First-principles data

crystal & symmetry & theory & lowest Γ-point phonon frequency excluding acoustic modes (imaginary reported as negative) [cm^-1] \\
\hline
Bi2 O1 S2 & P4/nmm, tetragonal & HSE06+D3 & 15.91 \\